At the PBEsol level, scandium hafnium tin carbide (Sc$_{4}$Hf$_{4}$SnC$_{6}$) (P2/m) shows a volume of 15.5 Å³ per atom.